Y2Pt4Ga3Si (P-4m2), Pb substituting for Si, 1 in 4 / PET-OMat-S (machine-learned potential) / energy of substitution: 1.8 eV